Computed values

| compound | space group | system | functional | remark | result |
|---|---|---|---|---|---|
| CH2CCH(ads) → CHCCH(ads) + H(ads) on NiSi(111) with mixed Ni/Si termination | - | - | optB88-vdW//rev-vdW-DF2 | not checked against measurements | reaction energy with each species adsorbed separately -0.09 eV |
| amorphous InGaZnO4 | - | O atom (bonded to 2 In and 2 Ga; 3.12 Å from the defect) at an O vacancy holding one H (charge -1; as H on metal; the missing O was bonded to 2 In, 1 Ga and 1 Zn; nearest metals In at 2.1 Å, Ga at 2.1 Å, Zn at 2.2 Å, In at 2.3 Å and Zn at 3.3 Å) | r2SCAN | such values missed their lab check; a learned potential made the glass; it may ionize in a larger cell; metals trap two of the electrons, and in HSE06 such forms are almost never as stable as charge +1 | ¹⁷O C_Q -2.93 MHz; asymmetry ηQ of the quadrupole coupling tensor 0.53 |
| AlN (aluminum nitride) | - | missing Al atom paired with a B-for-Al substitution, charge 0, spin 3/2, about C1 symmetry, nucleus: Al with 4 N at 1.86 to 1.91 Å, 5.28 Å from the atom with the most spin | DD-PBE0 on HSE06 geometries | - | atomic spin population (Voronoi partitioning) -0.002 electrons |
| V2AlC | P63/mmc | Co migration by the vacancy mechanism, on Al's site, paired with a vacancy of Al | RPBE on r²SCAN geometries | the same calculation in r2SCAN missed its lab check | diffusion activation energy at constant vacancy concentration 0.90 eV |
| dissociation step *CH2NH → *CH2 + *NH on the (110) facet of CoAl terminated by both Al and Co | - | - | RPBE//rev-vdW-DF2 | - | activation energy from the adsorbed reactant 1.16 eV; apparent activation energy relative to the gas-phase reactant 0.05 eV |
| layered hexagonal GaN alloyed with La (8.33% of the cation sublattice), flat layers imposed | - | wz (0001) in-plane lattice, ε∥ = 0%, 1 SQS, Ga44La4N48 | r²SCAN+rVV10 | not checked against measurements | a lattice parameter 3.248 Å; lattice constant c 5.338 Å |
| amorphous oxide with a metal composition of In:Ga:Zn = 2:1:1 | - | O atom (bonded to 4 In; 3.97 Å from the defect) at interstitial H (charge -1; as a hydroxyl; nearest metals Ga at 2.4 Å, In at 2.7 Å, In at 2.9 Å, Zn at 2.9 Å and In at 3.1 Å) | LAK on r²SCAN geometries | such values missed their lab check; a learned potential made the glass; the structure isn't a minimum in HSE06; it may ionize in a larger cell; metals trap two of the electrons, and in HSE06 such forms are almost never as stable as charge +1; includes a lasting rearrangement of the glass | ¹⁷O C_Q 2.21 MHz |
| gas-phase ion-pair formation e⁻ + HfCpBr2 → HfCpBr⁺ + Br⁻ + e⁻ | - | - | r²SCAN-D4//ωB97X-D3(BJ) | not checked against measurements | thermochemical threshold at 0 K 7.80 eV |
| bare Mo(110) | - | 1,3-diisopropylimidazol-2-ylidene adsorbed, 1.12 nm² cell | optB88-vdW//r²SCAN+rVV10 | not checked against measurements | molecular adsorption energy (negative if bound) -3.43 eV |
| Ta2C | P-3m1 | W migration by the vacancy mechanism, on Ta's site, paired with a vacancy of Ta | PBEsol on r²SCAN geometries | the same calculation in r2SCAN missed its lab check | diffusion activation energy at constant vacancy concentration 3.79 eV |
| [Ce(SO4)2(OH)(H2O)5]2- (solvent: water) | - | dodecahedral, doublet, ligand bound by 2 sulfuryl O; ligand, in any protonation state: sulfate | ωB97M-V/SMD//B3LYP-D4 with no outer waters | - | HOMO energy -8.205 eV; LUMO energy (may be a diffuse state) 0.497 eV; continuum-model energy of solvation -886.0 kJ/mol; electric dipole moment with respect to the center of mass 24.14 D |
| β-silicon nitride | - | C-for-Si substitution, spin-1/2 center with charge -3 and roughly C1 symmetry | r²SCAN on HSE06 geometries | this charge is never the stable one | spin population summed over all C atoms 0.69 electrons; spin population summed over all N atoms 0.22 electrons; spin population summed over all Si atoms 0.09 electrons |